Formula, Space group, Case, Method, Remark, Result
CH3CH(CH3)C(CH3)CH3(ads) → CH3C(CH3)C(CH3)CH3(ads) + H(ads) on Al-terminated RuAl(100), -, -, rev-vdW-DF2, this method missed its lab check, transition-state energy relative to the adsorbed reactant 1.01 eV
V3B2, #127, "(111) surface orientation, [10-1] transport direction, no grain boundaries, purely diffuse surface scattering", r2SCAN + a Boltzmann size-effect model, not checked against measurements; its bulk resistivity comes from a calculation that missed its lab check, 295 K resistivity of a 5 nm-thick film 25.9 μΩ·cm; 295 K resistivity of a 10 nm-thick film 18.7 μΩ·cm; 295 K resistivity of a 20 nm-thick film 14.7 μΩ·cm
an isolated pair of neutral Li and C atoms, -, "lowest electronic state found, relative to the separate atoms", scalar-relativistic Hartree-Fock, not checked against measurements, interaction energy at a separation of 0.05 Å 3909.8 eV; interaction energy at a separation of 0.07 Å 2531.1 eV; interaction energy at a separation of 0.1 Å 1553.5 eV; interaction energy at a separation of 0.125 Å 1125.0 eV; interaction energy at a separation of 0.15 Å 852.1 eV; interaction energy at a separation of 0.2 Å 527.5 eV
Mo(110) with adsorbed SiO, -, -, RPBE//rev-vdW-DF2, the same calculation in rev-vdW-DF2 missed its lab check, "adsorption energy E_ads (negative = bound) -2.70 eV; formation energy (gas-phase references: H2O, SiH4, H2) -1.35 eV"
oxygen vacancy occupied by two hydrogen atoms in low-density amorphous InGaZnO4 (5.53 g/cm³), -, site average, DD-PBE0, a learned potential made the glass; not checked against measurements, "energy change per H on filling the vacancy from H2 gas (negative if energy is released), charge state 0 when empty and 0 when filled, EF = EC 0.12 eV; energy change per H on filling the vacancy from H2 gas (negative if energy is released), charge state +2 when empty and 0 when filled, EF = EC -0.40 eV"
Ru, P63/mmc, dissolved Co, RPBE on r2SCAN geometries, the same calculation in r2SCAN missed its lab check on differences between solutes, "equilibrium vacancy-mechanism diffusion activation energy Q, measured from its lowest-energy site 4.46 eV"
GaAs, #216, "90° Shockley partials, Burgers vector 1/6⟨112⟩, line along ⟨110⟩, glide plane (111), core structure: glide set, with the double-period reconstruction, dipole array with cores 20 Å apart", r²SCAN, the same calculation in HSE06 missed its lab check, "topmost filled level over both cores, measured from the top of the bulk valence band, at a bulk gap of 0.96 eV 0.20 eV; lowest empty electronic level of the two cores, referenced to the bulk Ev (Eg,bulk = 0.96 eV) 0.82 eV"
amorphous In-Ga-Zn oxide (In:Ga:Zn = 10:1:1), -, "O atom (bonded to 3 In; 2.86 Å from the defect) at an O vacancy holding one H (charge -1; as H on metal; the missing O was bonded to 4 In; nearest metals In at 2.2 Å, In at 2.4 Å, In at 2.5 Å, In at 2.6 Å and In at 2.6 Å)", r²SCAN, "such values missed their lab check; a learned potential made the glass; it may ionize in a larger cell; metals trap two of the electrons, and in HSE06 such forms are almost never as stable as charge +1", ¹⁷O quadrupole coupling constant (C_Q) 5.01 MHz; EFG asymmetry parameter η 0.39